First-principles data

crystal	case	method	remark	result
bare m-ZrO2(-111) surface	ordered monolayer of the carboxylic acid C11H5F17O2 (R-COOH → RCOO* + H*, R = 1H,1H,2H,2H-perfluorodecyl, H* on a surface anion), 3.38 molecules/nm², 3 per cell	optB88-vdW on rev-vdW-DF2 geometries	this kind of calculation missed its lab check; such changes were mostly too negative	ΔWF upon coating (vacuum-level offset, band bending not included) -0.16 eV
aqueous-phase [SiF(OH)3]	tetrahedral shape, 2S + 1 = 1	ωB97M-V/SMD//B3LYP-D4 with no outer waters	-	ε_HOMO -12.320 eV; LUMO eigenvalue (state may have diffuse character) 0.574 eV; continuum solvation free energy ΔG_solv -50.3 kJ mol⁻¹; molecular electric dipole moment 0.83 D
the reaction Ni(CH3N(CH3)CH2CHN(CH3)CH3)* → Ni* + CH3N(CH3)CH2CHN(CH3)CH3* on Ni-terminated δ-Ni2Si(100) (axes b < a < c)	-	r2SCAN+rVV10//rev-vdW-DF2	the same calculation in rev-vdW-DF2 missed its lab check	forward activation barrier from the adsorbed reactant 0.86 eV
am-InGaZnO4	O atom (of a hydroxyl; neighbours Zn at 1.94 Å (which has 4 O), Zn at 1.95 Å (4 O), In at 2.56 Å (4 O); H at 0.995 Å; 1.0 Å from the defect) at interstitial H (charge -1; as a hydroxyl; nearest metals Zn at 2.4 Å, Zn at 2.4 Å, Zn at 2.4 Å, Zn at 2.9 Å and Zn at 3.0 Å)	LAK ΔSCF on r2SCAN geometries	a learned potential made the glass; metals trap two of the electrons, and in HSE06 such forms are almost never as stable as charge +1; includes a lasting rearrangement of the glass; without the cell's charged background, about 0.2 eV higher per unit of positive charge	O 1s core-level binding energy shift relative to the O average in the defect-free film 0.92 eV